We ran r2SCAN on Cs2InBiI6 (#225) (-3% biaxial strain parallel to (111)) and found that its strain energy per atom is 4.700 meV per atom and its mean in-plane stress σ∥ (positive = tensile) is -0.494 GPa.
When Ag4Cd2SiGeS8 (#6) (-2% biaxial strain parallel to (001)) is calculated with PBEsol, the strain energy per atom is 4.264 meV per atom and the mean in-plane stress σ∥ (positive = tensile) is -1.468 GPa.
When BaCd2P2 (#164) (-3% biaxial strain parallel to (11-20)) is calculated with PBEsol, the strain energy per atom is 18.25 meV per atom and the mean in-plane stress σ∥ (positive = tensile) is -3.999 GPa.
When KCN5O2 (#9) (-0.5% biaxial strain parallel to (001)) is calculated with r2SCAN, the strain energy per atom is 0.170 meV per atom and the mean in-plane stress σ∥ (positive = tensile) is -0.152 GPa.